formula, system, method, remark, segregation energy relative to the slab center (negative = favorable) [eV per Ti]
unsupported (001) nanosheet comprising 6 cationic layers of antipolar Pbca-Hf₀.₅Zr₀.₅O₂, "indexed on a 10.0 × 5.2 × 5.1 Å cell, Hf and Zr in alternate planes, bare, doped with 1 Ti for Hf per 53 Å² cell, dopants in the outermost cation layer", PBEsol on r²SCAN+rVV10 geometries, the same calculation in r2SCAN+rVV10 missed its lab check, -1.011